Relaxed structures from a DFT study of the reaction AlMe3 → AlMe2* + Me* (dissociative adsorption) on bare Co(0001)

They can include metastable forms and reference structures, such as a clean host or a free molecule. Learned potentials proposed many of the starting structures, and made any amorphous part.

A slab (AlC3Co64H9, net moment 114.6 μB), relaxed in r2SCAN+rVV10 with the first 32 atoms held:
77
Lattice="9.8533 0 0 -4.9267 8.5332 0 0 0 25" pbc="T T F"
Co 0 1.422 6
Co 2.463 1.422 6
Co 4.927 1.422 6
Co 7.39 1.422 6
Co -1.232 3.555 6
Co 1.232 3.555 6
Co 3.695 3.555 6
Co 6.158 3.555 6
Co -2.463 5.689 6
Co 0 5.689 6
Co 2.463 5.689 6
Co 4.927 5.689 6
Co -3.695 7.822 6
Co -1.232 7.822 6
Co 1.232 7.822 6
Co 3.695 7.822 6
Co 1.232 0.711 8.001
Co 3.695 0.711 8.001
Co 6.158 0.711 8.001
Co 8.622 0.711 8.001
Co 0 2.844 8.001
Co 2.463 2.844 8.001
Co 4.927 2.844 8.001
Co 7.39 2.844 8.001
Co -1.232 4.978 8.001
Co 1.232 4.978 8.001
Co 3.695 4.978 8.001
Co 6.158 4.978 8.001
Co -2.463 7.111 8.001
Co 0 7.111 8.001
Co 2.463 7.111 8.001
Co 4.927 7.111 8.001
Co 6.155 3.546 10.043
Co -2.463 5.689 10.042
Co -0.001 1.427 10.083
Co 2.448 1.415 10.075
Co 4.92 1.425 10.061
Co 7.397 1.417 10.066
Co -1.226 3.557 10.073
Co 1.222 3.552 10.066
Co 3.691 3.557 10.057
Co -0.005 5.689 10.061
Co 2.462 5.688 10.053
Co 4.923 5.706 10.068
Co -3.71 7.827 10.093
Co -1.229 7.828 10.051
Co 1.229 7.822 10.055
Co 3.704 7.829 10.1
Co 3.689 0.702 11.983
Co 6.155 0.711 11.977
Co 8.612 0.723 12.044
Co 4.932 2.846 11.99
Co -0.001 2.863 12.038
Co 2.486 2.856 11.968
Co 7.357 2.864 11.967
Co -1.253 4.989 11.995
Co 1.231 4.985 11.971
Co 3.698 4.97 11.985
Co 6.167 4.962 11.963
Co -2.454 7.115 11.976
Co -0.011 7.113 11.981
Co 2.451 7.114 11.971
Co 1.242 0.706 12.074
Co 4.925 7.074 12.078
C -0.023 1.488 13.672
H 0.849 0.996 14.141
H 8.936 0.993 14.096
H -0.032 2.522 14.075
Al -3.496 6.213 14.123
H 3.837 7.215 14.401
H -1.267 5.208 15.009
C 4.676 6.83 14.988
C -2.104 5.764 15.436
H 4.301 5.938 15.504
H 4.928 7.579 15.747
H -1.697 6.689 15.862
H -2.524 5.18 16.262

A slab (AlC3Co64H9, net moment 114.4 μB), relaxed in r2SCAN+rVV10 with the first 32 atoms held:
77
Lattice="9.8533 0 0 -4.9267 8.5332 0 0 0 25" pbc="T T F"
Co 0 1.422 6
Co 2.463 1.422 6
Co 4.927 1.422 6
Co 7.39 1.422 6
Co -1.232 3.555 6
Co 1.232 3.555 6
Co 3.695 3.555 6
Co 6.158 3.555 6
Co -2.463 5.689 6
Co 0 5.689 6
Co 2.463 5.689 6
Co 4.927 5.689 6
Co -3.695 7.822 6
Co -1.232 7.822 6
Co 1.232 7.822 6
Co 3.695 7.822 6
Co 1.232 0.711 8.001
Co 3.695 0.711 8.001
Co 6.158 0.711 8.001
Co 8.622 0.711 8.001
Co 0 2.844 8.001
Co 2.463 2.844 8.001
Co 4.927 2.844 8.001
Co 7.39 2.844 8.001
Co -1.232 4.978 8.001
Co 1.232 4.978 8.001
Co 3.695 4.978 8.001
Co 6.158 4.978 8.001
Co -2.463 7.111 8.001
Co 0 7.111 8.001
Co 2.463 7.111 8.001
Co 4.927 7.111 8.001
Co 4.925 1.425 10.046
Co 6.158 3.549 10.043
Co -0.002 5.684 10.047
Co 4.921 5.689 10.04
Co 3.693 7.829 10.044
Co 0.002 1.424 10.083
Co 2.457 1.431 10.077
Co 7.392 1.429 10.058
Co -1.226 3.554 10.07
Co 1.23 3.554 10.082
Co 3.68 3.555 10.075
Co -2.469 5.711 10.081
Co 2.467 5.687 10.054
Co -3.677 7.827 10.102
Co -1.254 7.811 10.086
Co 1.23 7.825 10.054
Co 3.732 0.712 11.95
Co 6.161 0.719 11.98
Co 8.592 0.686 11.973
Co 0.007 2.845 12.047
Co 4.928 2.857 11.978
Co 7.387 2.859 11.983
Co -1.243 4.968 11.979
Co 1.236 5.021 11.963
Co 3.713 4.985 11.995
Co 6.145 4.958 11.966
Co 0.019 7.109 11.962
Co 2.478 7.114 11.979
Co 4.914 7.113 11.973
Co 1.21 0.731 12.056
Co 2.458 2.842 12.051
Co -2.456 7.121 12.162
C 1.235 2.171 13.679
H 1.228 1.159 14.124
H 0.352 2.692 14.1
H 2.121 2.688 14.101
Al 6.026 6.252 14.076
H -1.406 7.743 14.098
C -2.172 7.221 14.69
H -1.63 6.46 15.263
H -2.568 7.967 15.391
H 4.811 4.564 15.55
H 3.919 6.076 15.503
C 4.924 5.652 15.579
H 5.343 5.927 16.551

A slab (AlC3Co64H9, net moment 114.6 μB), relaxed in r2SCAN+rVV10 with the first 32 atoms held:
77
Lattice="9.8533 0 0 -4.9267 8.5332 0 0 0 25" pbc="T T F"
Co 0 1.422 6
Co 2.463 1.422 6
Co 4.927 1.422 6
Co 7.39 1.422 6
Co -1.232 3.555 6
Co 1.232 3.555 6
Co 3.695 3.555 6
Co 6.158 3.555 6
Co -2.463 5.689 6
Co 0 5.689 6
Co 2.463 5.689 6
Co 4.927 5.689 6
Co -3.695 7.822 6
Co -1.232 7.822 6
Co 1.232 7.822 6
Co 3.695 7.822 6
Co 1.232 0.711 8.001
Co 3.695 0.711 8.001
Co 6.158 0.711 8.001
Co 8.622 0.711 8.001
Co 0 2.844 8.001
Co 2.463 2.844 8.001
Co 4.927 2.844 8.001
Co 7.39 2.844 8.001
Co -1.232 4.978 8.001
Co 1.232 4.978 8.001
Co 3.695 4.978 8.001
Co 6.158 4.978 8.001
Co -2.463 7.111 8.001
Co 0 7.111 8.001
Co 2.463 7.111 8.001
Co 4.927 7.111 8.001
Co -0.005 1.417 10.083
Co 2.454 1.423 10.05
Co 4.932 1.426 10.052
Co 7.394 1.417 10.074
Co -1.232 3.56 10.061
Co 1.23 3.559 10.052
Co 3.695 3.558 10.058
Co 6.156 3.556 10.059
Co -2.465 5.683 10.052
Co -0.005 5.698 10.074
Co 2.463 5.701 10.065
Co 4.926 5.7 10.072
Co -3.709 7.824 10.066
Co -1.224 7.82 10.057
Co 1.229 7.816 10.089
Co 3.69 7.826 10.079
Co 1.275 0.716 11.993
Co 3.696 0.716 11.978
Co 6.125 0.731 11.983
Co -0.001 2.846 11.981
Co 2.462 2.838 11.979
Co 4.927 2.839 11.992
Co 7.389 2.845 11.98
Co -1.244 4.984 11.991
Co 1.231 4.974 11.965
Co 3.695 4.95 11.967
Co 6.163 4.986 11.982
Co -2.474 7.104 11.973
Co 2.465 7.108 12.038
Co 4.946 7.108 12.047
Co 8.623 0.721 12.052
Co -0.011 7.116 12.052
C 3.701 7.819 13.664
H 8.624 0.31 14.089
H 2.819 7.312 14.1
H 4.586 7.321 14.105
Al -1.452 7.97 14.157
H 0.706 6.409 14.507
H 1.373 0.81 14.9
C 0.016 7.023 15.092
C 2.164 0.237 15.389
H 0.61 7.759 15.648
H -0.46 6.356 15.822
H -3.233 7.985 15.993
H 2.68 0.911 16.082

A slab (AlC3Co64H9, net moment 114.4 μB), relaxed in r2SCAN+rVV10 with the first 32 atoms held:
77
Lattice="9.8533 0 0 -4.9267 8.5332 0 0 0 25" pbc="T T F"
Co 0 1.422 6
Co 2.463 1.422 6
Co 4.927 1.422 6
Co 7.39 1.422 6
Co -1.232 3.555 6
Co 1.232 3.555 6
Co 3.695 3.555 6
Co 6.158 3.555 6
Co -2.463 5.689 6
Co 0 5.689 6
Co 2.463 5.689 6
Co 4.927 5.689 6
Co -3.695 7.822 6
Co -1.232 7.822 6
Co 1.232 7.822 6
Co 3.695 7.822 6
Co 1.232 0.711 8.001
Co 3.695 0.711 8.001
Co 6.158 0.711 8.001
Co 8.622 0.711 8.001
Co 0 2.844 8.001
Co 2.463 2.844 8.001
Co 4.927 2.844 8.001
Co 7.39 2.844 8.001
Co -1.232 4.978 8.001
Co 1.232 4.978 8.001
Co 3.695 4.978 8.001
Co 6.158 4.978 8.001
Co -2.463 7.111 8.001
Co 0 7.111 8.001
Co 2.463 7.111 8.001
Co 4.927 7.111 8.001
Co 7.39 1.415 10.043
Co 1.23 3.55 10.047
Co 6.153 3.556 10.04
Co 4.925 5.696 10.043
Co 1.23 7.824 10.046
Co 0.006 1.42 10.07
Co 2.462 1.42 10.082
Co 4.913 1.422 10.076
Co -1.237 3.58 10.082
Co 3.699 3.554 10.054
Co -2.443 5.694 10.102
Co -0.023 5.677 10.088
Co 2.462 5.691 10.054
Co -3.693 7.824 10.082
Co -1.238 7.831 10.077
Co 3.697 7.829 10.058
Co 0.036 7.112 11.949
Co 1.239 0.711 12.046
Co 6.159 0.722 11.979
Co 8.62 0.725 11.983
Co -0.012 2.835 11.978
Co 7.377 2.821 11.963
Co 2.468 2.887 11.962
Co 4.946 2.852 11.996
Co 1.251 4.973 11.961
Co 3.71 4.98 11.98
Co 6.147 4.98 11.971
Co 2.466 7.119 11.98
Co 4.896 7.085 11.973
Co 3.689 0.709 12.051
Co -2.485 7.131 12.054
Co -1.223 4.986 12.173
C 2.466 0.037 13.679
H 3.355 0.549 14.101
H 1.585 0.558 14.103
Al 7.253 4.108 14.067
H -0.156 5.605 14.073
H -2.469 7.557 14.121
C -0.929 5.08 14.655
H -0.392 4.311 15.222
H 5.298 3.044 15.358
H -1.323 5.823 15.359
C 6.233 3.534 15.634
H 6.819 2.83 16.233
H 5.992 4.387 16.276

A slab (AlC3Co64H9, net moment 114.5 μB), relaxed in r2SCAN+rVV10 with the first 32 atoms held:
77
Lattice="9.8533 0 0 -4.9267 8.5332 0 0 0 25" pbc="T T F"
Co 0 1.422 6
Co 2.463 1.422 6
Co 4.927 1.422 6
Co 7.39 1.422 6
Co -1.232 3.556 6
Co 1.232 3.556 6
Co 3.695 3.556 6
Co 6.158 3.556 6
Co -2.463 5.689 6
Co 0 5.689 6
Co 2.463 5.689 6
Co 4.927 5.689 6
Co -3.695 7.822 6
Co -1.232 7.822 6
Co 1.232 7.822 6
Co 3.695 7.822 6
Co 1.232 0.711 8.001
Co 3.695 0.711 8.001
Co 6.158 0.711 8.001
Co 8.622 0.711 8.001
Co 0 2.844 8.001
Co 2.463 2.844 8.001
Co 4.927 2.844 8.001
Co 7.39 2.844 8.001
Co -1.232 4.978 8.001
Co 1.232 4.978 8.001
Co 3.695 4.978 8.001
Co 6.158 4.978 8.001
Co -2.463 7.111 8.001
Co 0 7.111 8.001
Co 2.463 7.111 8.001
Co 4.927 7.111 8.001
Co -0.004 1.42 10.046
Co 1.232 3.549 10.05
Co -0.006 5.691 10.033
Co 2.467 1.427 10.057
Co 4.928 1.423 10.057
Co 7.386 1.426 10.052
Co -1.237 3.559 10.056
Co 3.695 3.56 10.054
Co 6.158 3.569 10.07
Co -2.465 5.69 10.09
Co 2.461 5.715 10.077
Co 4.932 5.687 10.078
Co -3.697 7.821 10.075
Co -1.253 7.83 10.054
Co 1.25 7.817 10.08
Co 3.687 7.804 10.111
Co 3.698 0.699 11.982
Co 6.142 0.714 11.988
Co 8.629 0.723 11.963
Co 1.238 0.752 11.968
Co 7.39 2.848 11.974
Co 0.005 2.851 11.98
Co 2.461 2.856 11.988
Co 4.929 2.851 11.975
Co -1.178 4.968 11.985
Co 1.223 4.968 11.971
Co 3.654 4.962 11.974
Co -0.029 7.115 11.952
Co 4.965 7.106 12.028
Co 6.162 4.986 12.051
Co -2.455 7.105 12.059
Co 2.466 7.124 12.164
C -3.665 6.391 13.674
H 6.183 5.358 14.081
Al 1.007 6.304 14.073
H -2.772 6.879 14.112
H 5.316 6.899 14.123
H 3.322 7.893 14.144
C 2.581 7.35 14.747
H -0.938 5.044 15.229
H 3.14 6.664 15.393
H 2.103 8.117 15.37
C -0.103 5.667 15.556
H -0.512 6.519 16.111
H 0.495 5.08 16.26
